(100) monoclinic Y2Al3Si2 surface (C2/m, No. 12), 19.8 Å thick film by HSE06 => work function 3.67 eV